Calculations on Nb6Co2BiSb (space group Pm, #6) with hybrid DFT (HSE06) yield an E_f of 0.02 eV per atom. With r2SCAN+SOC, we obtain for neutral Ir_Zr in ZrIr5P (space group P4/mmm, #123) (28-atom supercell, referenced to the pure elements) (remark: doubtful: it includes the strain energy of another functional's geometry) an E_f of 4.24 eV. Calculations on the (110) facet of TaAu5 (space group P4/mmm, #123) (film 8.2 angstroms in thickness) with r2SCAN+SOC yield a density of states N(E) averaged over approximately EF ± 0.2 eV of 0.536 states/eV per atom. Calculations on the (010) surface of SrCa3Zn (space group Cm) (8.2 Å film) with DFT-PBEsol yield an E_vac − EF of 2.77 eV. Calculations on the (001) facet of MgYRh (space group Pnma, #62) (film 12.7 angstroms in thickness) with optB88-vdW yield a calculated band gap of 0.00 eV. With DFT-PBEsol, we obtain for a slab cut parallel to the (001) plane of Ta2W (about 10 Å thick, with vanadium in place of the outermost tantalum) a net spin moment of 0.27 μ_B/atom. Calculations on P substituting for Se (site 2 of 2) in Sn6Sb2TeSe3 (space group P-1) (1 in 9) with r2SCAN+rVV10+SOC (remark: doubtful: it includes the strain energy of another functional's geometry) yield a substitution energy E_sub of 0.91 eV. With RS-DDH+SOC, we obtain for neutral Vac_O (site 3 of 3) in thallium metaphosphate (space group P21/c, #14) (calculated in a cell of 40 atoms) a calculated largest Eg near the Fermi energy of 5.946 eV and a calculated E_LUMO − E_HOMO of 5.946 eV. Calculations on ZrRuIn (space group Cmcm, #63) with OFR2 yield a density of states N(E) averaged over approximately EF ± 0.2 eV of 0.689 states/eV per atom. With AM05, we obtain for Sn_Al (next to 6 Al, 1 Cu, 1 Pt and 4 W) in W4PtCuAl10 (space group Fmmm, #69) (site fraction 1/20) a density of states N(E) averaged over approximately EF ± 0.4 eV of 0.327 states/eV per atom. With r2SCAN+SOC, we obtain for La3RhAl3Ge2 (space group P31m) a density of states N(E) averaged over approximately EF ± 0.4 eV of 0.389 states/eV per atom. With hybrid DFT (HSE06), we obtain for the (100) facet of Ta4Nb5 (space group I4/mmm, #139) (film 19.7 angstroms in thickness) a calculated band gap of 0.00 eV. With r2SCAN+SOC, we obtain for a neutral Sr vacancy in SrIrIn6 (space group Pmma) (32-atom cell, from the pure elements) (remark: doubtful: it includes the strain energy of another functional's geometry) an E_f of 2.19 eV. Calculations on neutral Vac_C (site 3 of 7) in Hf4Zr4C7N (space group Cm, #8) (calculated in a cell of 48 atoms) with hybrid DFT (HSE06) yield a density of states N(E) averaged over approximately EF ± 0.4 eV of 0.155 states/eV per atom. With r2SCAN+rVV10, we obtain for the (10-10) facet of Cu2FeAlO4 (space group P-3m1, #164) (film 9.8 angstroms in thickness) a largest local spin magnetic moment μ_spin of 3.984 Bohr magnetons. Calculations on Ge_W in 2H-tungsten ditelluride (site fraction 1/8) with r2SCAN+rVV10 (remark: doubtful) yield a net spin magnetic moment per cell of 0.222 Bohr magnetons and a largest local spin magnetic moment μ_spin of 0.026 Bohr magnetons.